Calculated properties

wurtzite GaN (P63mc), Mn on Ga's site next to a vacancy of Ga, charge -3, spin 2, about Cs symmetry, nucleus: Ga with 4 N at 1.90 to 1.95 Å, 3.23 Å from the atom with the most spin by PBEsol on HSE06 geometries (remark: may be spin-contaminated; the isotropic part lacks core polarization) -> Fermi contact term for ⁶⁹Ga 23.0 MHz, anisotropic part (A∥ − a$_{iso}$)/2 of the ⁶⁹Ga hyperfine interaction 1.12 MHz